Computed values

compound  symmetry  system  functional  remark  result
breaking of the Si-N bond in a cluster model of SiCN, SiF<sub>3</sub>-N(CH<sub>3</sub>)SiH<sub>3</sub>, on reaction with HF<sub>2</sub>⁻ in the aqueous phase  -  3 additional explicit water molecules, 1 M etchant, associative mechanism  ωB97M-V/SMD//B3LYP-D4  this method missed its lab check  ΔE(IM3, adduct) relative to separated reactants -133.0 kJ mol⁻¹; electronic energy of the fourth transition state relative to the separated reactants (Si-N breaks and H transfer) -100.4 kJ/mol; E<sub>el</sub>(product complex) − E<sub>el</sub>(separated reactants) -133.5 kJ mol⁻¹
non-crystalline In–Ga–Zn oxide with [In]:[Ga]:[Zn] = 10:1:1  -  O atom (neighbours Zn at 2.05 Å (which has 4 O), In at 2.21 Å (5 O), In at 2.22 Å (5 O), In at 2.27 Å (5 O); 1.64 Å from the defect) at an O vacancy (charge +2; the missing O was bonded to 2 In and 1 Zn; nearest metals Zn at 1.9 Å, In at 2.2 Å, In at 2.3 Å, In at 3.2 Å and In at 3.5 Å)  r2SCAN with half a core hole  such values missed their lab check; a learned potential made the glass  defect-induced shift of the same atom's O K-edge onset 0.04 eV; shift in the center of gravity of the O K-edge absorption relative to the same atom without the defect -0.06 eV
amorphous form of In<sub>2</sub>O<sub>3</sub>  -  O atom (bonded to 4 In at 2.14 to 2.41 Å), defect-free, melt-quenched sample 6  r2SCAN with semicore states  such values missed their lab check; a learned potential made the glass  C_Q(¹⁷O) -3.86 MHz
CH2CNH adsorbed on Al/Ru-terminated RuAl(110)  -  -  rev-vdW-DF2  this method missed its lab check  adsorption energy (negative values indicate binding) -2.61 eV; energy of formation from CH<sub>4</sub>(g), NH<sub>3</sub>(g) and H<sub>2</sub>(g) 1.70 eV
reaction of BI(CH<sub>3</sub>)<sub>2</sub> with HI to form BI<sub>2</sub>CH<sub>3</sub> and CH<sub>4</sub> in the gas phase  -  -  r2SCAN-D4//ωB97X-D3(BJ)  -  ΔH<sub>r</sub>(T = 298 K) -51.6 kJ mol⁻¹
Ni<sub>2</sub>Al<sub>3</sub>  P-3m1, no. 164  Y substituting for Al (Y<sub>Al</sub>), lowest-energy inequivalent site  r²SCAN  -  net Bader charge of yttrium 1.48 e; Y magnetic moment 0 μB; relaxation volume 14.6 Å³; nearest Y–Ni separation 2.48 Å; nearest Y–Al separation 2.90 Å
AlClI<sub>2</sub>(ads) on (Al,Co)-terminated CoAl(110) with Cl preadsorbed at 6.6 nm⁻²  -  surface cell area 0.91 nm²  optB88-vdW//rev-vdW-DF2  the same calculation in rev-vdW-DF2 missed its lab check on clean surfaces; the layer rearranges into a higher form than its reference, and a lower one may exist  adsorption energy (negative values indicate binding) -1.01 eV
the gas-phase abstraction W((CH3)3CN)2(N(CH3)2)2 + H → W(CH3C(CH2)(CH3)N)((CH3)3CN)(N(CH3)2)2 + H2  -  -  PBE0-D3(BJ)//ωB97X-D3(BJ)  the same calculation in ωB97M-V missed its lab check on activation energies  298 K activation enthalpy for the doublet channel measured from the separated-reactant asymptote 26.8 kJ mol⁻¹
scandium and tungsten co-doped tetragonal-phase ZrO<sub>2</sub> (P42/nmc), at 12.5% and 6.25% of cation sites, respectively  -  stress-free, Zr<sub>26</sub>Sc<sub>4</sub>W<sub>2</sub>O<sub>64</sub> SQS supercell, one configuration  r2SCAN+rVV10  not checked against measurements  smallest pseudocubic lattice constant 5.068 Å; middle pseudocubic lattice parameter 5.088 Å; longest edge of the pseudocubic cell 5.201 Å
Si  P63/mmc  cleavage on the (0001) plane, hexagonal-diamond structure, cut between atomic planes 2.37 Å apart  r2SCAN+rVV10 on r2SCAN geometries  not checked against measurements; may depend on the slab's thickness  relaxed work of separation W<sub>sep</sub> in the 1×1 surface cell (both surfaces combined) 3.48 J m-2
amorphous MgSiO<sub>3</sub> network  -  one H2O molecule, static geometry at the minimum-energy site of one simulation cell, centre 2.52 Å from the closest atom of the guest-free glass, closest contact H···O = 1.73 Å  r2SCAN+rVV10  a learned potential made the glass; for the intact gas, which may also react with the glass  net Bader charge on the molecule -0.04 e; length of the molecule's longest bond 1.002 Å; maximum host-atom displacement 0.46 Å; strain energy E<sub>strain</sub> of the host glass 0.37 eV
single interstitial Re atom in a-Ru<sub>37</sub>Ta<sub>37</sub>N<sub>26</sub>  -  relaxed from the largest voids, site-averaged  PBEsol on r2SCAN geometries  not checked against measurements; a learned potential made the glass  solution energy referenced to bulk Re 1.43 eV
ZrO<sub>2</sub>:(Ca,Nb) in the polar Pca2₁ phase, on 6.25% and 12.5% of cation sites respectively  -  cell and ions relaxed to zero stress, single Zr<sub>26</sub>Nb<sub>4</sub>Ca<sub>2</sub>O<sub>64</sub> SQS cell, single-domain state, 1 along the long axis, 3 along P measured from the fluorite phase  r²SCAN  not checked against measurements  piezoelectric coefficient e<sub>33</sub> -1.37 C/m²; piezoelectric coefficient e<sub>31</sub> -2.33 C/m²; piezoelectric coefficient e<sub>32</sub> -2.01 C/m²; piezoelectric coefficient e<sub>15</sub> -0.24 C/m²; piezoelectric coefficient e<sub>24</sub> 1.08 C/m²
Ta<sub>2</sub>C  P-3m1, no. 164  vacancy-mediated Hf diffusion, substitutional on the Ta site, paired with a Ta vacancy, chemical potentials limited by the elemental phases or spontaneous vacancy formation, competing compounds neglected  optB86b-vdW on r2SCAN geometries  the same calculation in r2SCAN missed its lab check; diffusion in real samples may be far faster  E<sub>a</sub> for diffusion, equilibrium c<sub>v</sub>, Ta-rich 8.58 eV; E<sub>a</sub> for diffusion, equilibrium c<sub>v</sub>, C-rich 7.58 eV
Ta<sub>4</sub>N<sub>3</sub>  I4/mmm, no. 139  F diffusing interstitially, via F–N kick-out, lowest-diffusivity direction, almost isotropic  r2SCAN + harmonic transition-state theory  not checked against measurements  log₁₀ D (D in m²/s) at 100 °C -40.5; log₁₀ D (D in m²/s) at 400 °C -25.5; log₁₀ D (D in m²/s) at 800 °C -18.6; apparent activation energy of the diffusion coefficient at 400 °C 2.49 eV; log10 of the diffusion pre-exponential factor D<sub>0</sub> (m²/s) at 400 °C -6.9
polar tetragonal (P4mm) PbTiO<sub>3</sub>(001) slab between the (001) faces of two short-circuited aluminum electrodes  -  16-cation-plane film, TiO<sub>2</sub>-terminated at the bottom and PbO-terminated at the top, Al (fcc) strained to the film in-plane lattice, sharp interfaces, single domain, polarization up, toward the top electrode  LDA on r2SCAN+rVV10 geometries  the same calculation in HSE06 missed its lab check; carriers spilled into the film in r2SCAN+rVV10, so barriers and fields reflect a pinned band edge, not the interface  n-type Schottky barrier with polarisation pointing away from the interface -0.17 eV; electron injection barrier at the electrode to which the polarization points 0.20 eV; p-type SBH (polarization away from the interface) 1.83 eV; hole barrier Φ<sub>h</sub> at the interface with positive bound polarization charge 1.46 eV
LaF<sub>3</sub> (0001) surface  -  top La atom (originally bonded to 9 F) carrying 3 CF3COO (the surface has 3 F fewer), 1.33 nm² surface cell  r2SCAN+rVV10  -  La Bader charge 2.38 e; total Bader charge on the ligands -2.39 e; displacement of the La atom toward the vacuum 0.00 Å; length of the shortest bond between La and a surface atom 2.39 Å; number of surface atoms still bonded to the La atom 7
amorphous oxide of In and Ga in the atomic ratio 1:5  -  O atom (bonded to 3 Ga; 3.26 Å from the defect) at an O vacancy (charge +2; the missing O was bonded to 3 Ga; nearest metals Ga at 1.8 Å, Ga at 2.3 Å, Ga at 2.4 Å, Ga at 2.5 Å and In at 3.5 Å)  LAK on r2SCAN geometries  such values missed their lab check; a learned potential made the glass  C_Q(¹⁷O) 4.64 MHz
amorphous HfO2 on amorphous InGaZn4O7  -  O vacancy with added N (charge +2; spin moment 1 μB; 0.6 Å into the amorphous HfO2 from the interface; nearest its centre are N at 0.0 Å, O at 1.4 Å and Ga at 2.0 Å) in a stack  PBEsol on HSE06 geometries  atoms' shifts narrowly missed their lab check; one small model of the interface; includes a wider rearrangement of the stack  initial-state ΔBE(O 1s) due to the defect (single atom, lower ΔBE of 2 site types 3.2 Å from defect center) 0.17 eV; defect-induced initial-state O 1s binding-energy shift for one atom 3.2 Å from the defect center (higher-valued of 2 site types at that distance) 0.29 eV; defect-induced Hf 4f core-level binding-energy shift without final-state effects, for an individual atom 3.3 Å from the defect centre 0.13 eV; defect-induced O 1s core-level binding-energy shift without final-state effects, for an individual atom 3.3 Å from the defect centre 0.30 eV
the reaction Pt(CH3)3(Cp)* → Pt(CH3)3* + (Cp)* on Si-terminated PtSi(011) (axes b < a < c) precovered with 15.8 Si per nm²  -  1.58 nm² cell  rev-vdW-DF2  this method missed its lab check on clean surfaces' barriers; the search may have missed a lower arrangement of the layer; DFT didn't follow the whole path  transition-state energy relative to the adsorbed reactant 0.40 eV; saddle-point energy with respect to the gaseous reactant -0.23 eV
amorphous In-Ga-Zn oxide (In:Ga:Zn = 1:2:1)  -  O atom (neighbours Ga at 1.79 Å (which has 3 O), Ga at 1.87 Å (4 O), Zn at 2.01 Å (4 O); 3.62 Å from the defect) at an O vacancy (charge +2; the missing O was bonded to 1 In, 1 Ga and 1 Zn; nearest metals In at 2.1 Å, Zn at 2.3 Å, Ga at 2.6 Å, Ga at 3.7 Å and Ga at 3.9 Å)  LAK with a full core hole on r2SCAN geometries  such values missed their lab check; a learned potential made the glass  defect-induced shift of the same atom's O K-edge onset -0.58 eV; shift in the center of gravity of the O K-edge absorption relative to the same atom without the defect -0.28 eV
interstitial O in amorphous Ga-Zn-O with an Ga/Zn atomic ratio of 2/1  -  at a site where it rests at charge 0 as a peroxide ion, with O bonded to Ga at 1.96 Å, Zn at 2.02 Å, and O bonded to Zn at 1.98 Å, Ga at 1.98 Å, Fermi level at the conduction band minimum, against ½O2  HSE06 (relaxed in HSE06)  a learned potential made the glass; not checked against measurements, and a related check on crystals missed; one site in one model; includes a lasting rearrangement of the glass  formation energy in charge state -1 -0.13 eV; formation energy in charge state -2 -2.22 eV
Nb  Im-3m, no. 229  vacancy-mediated Li diffusion, Nb-site substitutional–vacancy pair, vacancy also on the Nb site  optB86b-vdW on r2SCAN geometries  the same calculation in r2SCAN missed its lab check on differences between solutes  activation energy for diffusion including vacancy formation, thermal equilibrium vacancies 3.19 eV; E<sub>a</sub> for diffusion at constant c<sub>v</sub> 0.39 eV
PtAl2  Fm-3m  Au on Pt's site, rich limits set by the pure elements or spontaneous vacancies, ignoring other compounds  optB86b-vdW on r2SCAN geometries  not checked against measurements  defect formation energy of dissolved Au, Pt-rich chemical potentials, bulk Au reference 1.25 eV; defect formation energy of dissolved Au, Al-rich chemical potentials, bulk Au reference -1.40 eV
zircon (ZrSiO<sub>4</sub>)  -  P–P defect pair (P<sub>Si</sub>–P<sub>Si</sub>), minimum-energy configuration at every charge state  r²SCAN  not checked against measurements  lowest principal elastic dipole moment at charge 0 (positive sign: defect expands the lattice) 3.0 eV; middle principal value of the elastic dipole tensor P<sub>ij</sub> at q = 0 (positive = expands the crystal) 3.9 eV; maximum eigenvalue of the elastic dipole tensor P<sub>ij</sub> for q = 0 (positive = expansive) 7.2 eV
an O vacancy with 2 Y in place of 2 Hf beside it near the interface of monoclinic HfO2(001) on amorphous SiO2  -  0.7 Å into the monoclinic HfO2 from interface 1  r²SCAN  one site in one model; not checked against measurements  passivation reaction energy (negative if exothermic) exchanging atoms with hcp Y and hcp Hf (Fermi level at mid-gap of monoclinic HfO2) -1.26 eV
TS of water-induced Sn–O bond cleavage in Sn(OH)F<sub>2</sub>–OSn(OH)<sub>3</sub>, a SnO<sub>2</sub> cluster model, in aqueous solution  -  3 further explicit waters, in pure water, hydrolysis; at this point: Sn-O breaks  ωB97M-V/SMD//B3LYP-D4  -  Sn–O(leaving group) Wiberg bond index 0.05; IAO partial charge of the central Sn 2.03 e; IAO charge on the leaving O -0.89 e
SiCl3 adsorbed on Si-terminated NiSi2(111) precovered with 3.5 CH3 per nm²  -  1.15 nm² cell  rev-vdW-DF2  this method missed its lab check on clean surfaces  energy of formation from HCl(g), SiH<sub>4</sub>(g) and H<sub>2</sub>(g) -3.19 eV; E<sub>ads</sub> − E<sub>ads</sub>(clean surface), positive if weaker 0.14 eV
beta-Si3N4  P63/m  interstitial Ta, net spin 1 μB at charge 0 and 0 μB at charge -1, in a metastable form at charge -1  HSE  one charge is never the lowest (negative U); such energies were too low in their lab check  vertical emission energy for radiative electron capture at charge state 0 0.10 eV; vertical optical ionization energy, electron to the conduction band, initial charge state -1 1.03 eV; vertical emission energy for radiative hole capture at charge state -1 4.74 eV; vertical photoionization energy for hole emission from charge state 0 5.67 eV
yttrium-substituted tetragonal HfO<sub>2</sub> (P42/nmc) with a cation doping level of 12.5%, a compensating vacancy concentration of 3.12% of O sites and sequential dopant filling of adjacent cation layers parallel to (010) of the ferroelectric phase  -  Hf<sub>28</sub>Y<sub>4</sub>O<sub>62</sub> supercell, zero stress  DFT-LDA  the same calculation in r2SCAN+rVV10 missed its lab check; the tetragonal cell is distorted, and is tetragonal only on average  average clamped static dielectric constant 25.6; ε<sub>min</sub>^S (static, smallest principal value) 22.6; intermediate principal clamped static permittivity ε^S 25.4; greatest principal value of the static relative permittivity tensor at zero strain change 28.6
NbAs  I4<sub>1</sub>md, no. 109  isolated 0.68 nm thick (112) slab, 6 atomic planes, asymmetric terminations, Nb-terminated upper surface with an ordered array of 3.2 H adatoms per nm², 300 K, current parallel to [11-1]  PBEsol on rescaled r2SCAN geometries  not checked against measurements; functionals differ widely on its moments  ballistic conductance per unit width for a Fermi level shift of -0.2 eV 1.43 G₀/nm; ballistic conductance per unit width for a Fermi level shift of -0.1 eV 2.57 G₀/nm; ballistic conductance per unit width for a Fermi level shift of +0.1 eV 2.72 G₀/nm; ballistic conductance per unit width for a Fermi level shift of +0.2 eV 2.07 G₀/nm
OSG (SiCOH) with one methyl group per Si atom (modeled as Si<sub>22</sub>C<sub>22</sub>O<sub>33</sub>H<sub>66</sub>)  -  one Cl2 molecule, closest guest–host pair Cl···H at 2.53 Å, in one cell's bottleneck centred 1.33 Å from the nearest atom of the glass without the guest  transition-state theory on r2SCAN+rVV10  not checked against measurements; the glass is a bond-switching model; for the intact gas, which may also react with the glass; a lower path may be missing; uncertain by an order of magnitude or more; a real film may be far more permeable  base-10 logarithm of the gas permeability of that cell in mol/(m·s·Pa) at 25 °C in the dilute limit -24.2; base-10 logarithm of the gas permeability of that cell in mol/(m·s·Pa) at 200 °C in the dilute limit -20.9; base-10 logarithm of the gas permeability of that cell in mol/(m·s·Pa) at 400 °C in the dilute limit -19.2